First-principles data

Within HSE, Ru on Al's site in wurtzite AlN (P63mc) (charge 0, spin 1/2, about C1 symmetry, nucleus: Al with 4 N at 1.84 to 1.89 Å, 3.21 Å from the atom with the most spin) (remark: the isotropic part lacks core polarization) is found to have a ²⁷Al isotropic hyperfine coupling constant of 17.0 MHz and an axial part b of the aluminum-27 hyperfine interaction (A∥ = A_iso + 2b) of 1.49 MHz.

Within LC-ωPBE-D3(BJ)/SMD//B3LYP-D4, Si–O bond cleavage in the titanium silicate cluster model SiF3–OTi(OH)3 by F⁻ in aqueous solution (3 extra explicit H2O, [etchant] = 1 M, associative pathway) (remark: this method missed its lab check; the change with temperature is unreliable; the metal has fewer neighbors than in many solids, so may react far more easily than its film; the metal may hold too few waters; forms with a further bridge, which can be much lower, were left out) is found to have a log10 of the reaction rate per bond in 1/s from the Eyring equation at 80 °C with 1 M etchant of 5.5.